Calculated properties

BiTeS (110) [C2/m] (16.4 Å thick film) was studied in optPBE-vdW, where its work function equals 4.70 eV. Within HSEsol, GaZn₂CaSi (100) [I-4m2] (8.0 Å thick film) is found to have a work function of 4.06 eV.